| Compound | Space group | Method | Calculated E_gap [eV] |
|---|---|---|---|
| NaBaTeF | P4/nmm | DD-PBE0 | 4.1 |